Calculated properties

| crystal | space group | theory | average plasma frequency [eV] |
|---|---|---|---|
| TaMoB4 | P6/mmm, hexagonal | r²SCAN, from the Fermi surface | 7.05 |